First-principles data

Task: estimate the r2SCAN+rVV10 result for Sr2PI (space group R-3m).
Answer: D_calc 4.05 g/cc, E_hull (compound itself excluded from the hull) -93 meV atom⁻¹ and E_coh per atom 3.90 eV per atom

Q: What does r2SCAN give for ordered Cd0.25Zn0.75Te (space group P-4m2)?
A: The volume per atom is 30 Å³ per atom.

Q: What does r2SCAN give for H6Li3V (space group R-3)?
A: The ΔHf is -0.3 eV per atom.

Task: estimate the HSE06 result for I6Mg2Zr (space group P21/m).
Answer: theoretical Eg (direct) 0.66 eV

Task: estimate the r2SCAN+U result for AgCl6LiV2 (space group R3).
Answer: magnetic moment per atom 0.0 μ_B/atom

Task: estimate the HSE06 result for ScAlF6 (space group Fm-3m).
Answer: theoretical Eg (direct) 9.22 eV

Q: What does r2SCAN+U give for CrKO6Sn2 (space group P2/m)?
A: The volume per atom is 16 Å³ per atom.

Q: What does r2SCAN+rVV10 give for BrIPd (space group P21/c)?
A: The magnetic moment per atom is 0.0 μ_B/atom.